Computed values

Formula & Symmetry & Case & Functional & Result \\
\hline
ZrSn3S7Se & P3m1 & +2.25% shear strain between [11-20] and [1-100] & PET-MAD-S 1.6+D3(BJ) (machine-learned potential) & lowest optical phonon at the zone centre (negative if imaginary) 19.27 cm⁻¹ \\
beta-MoGe2 & I4/mmm & +1.5% shear strain between [001] and [100] & DFT (r2SCAN) & lowest optical phonon at the zone centre (negative if imaginary) 187.2 cm⁻¹ \\
ScTiP$_{2}$ & R$\bar{3}$m & pressure: 20 GPa & MACE-MPA-0 (machine-learned potential) & lowest optical phonon at the zone centre (negative if imaginary) 248.2 cm⁻¹ \\
LaPd2Ga & R-3m & - & DFT (PBEsol) & lowest optical phonon at the zone centre (negative if imaginary) 89.53 cm⁻¹; resistivity from phonons at 300 K (in the basal plane) 14.12 μΩ cm; resistivity from phonons at 300 K (along c) 41.63 μΩ cm; electron-phonon coupling constant λ 0.427; electrons' mean free path at 300 K 6.924 nm \\